DFT results

When BaSrLa2Cu2S6 (Amm2) is calculated with DFT-PBEsol (remark: doubtful: the cell and its end members may not have kept one structure), the energy relative to the composition-weighted average of BaLaCuS3 and SrLaCuS3 in their Cmcm forms is 3.360 meV per atom.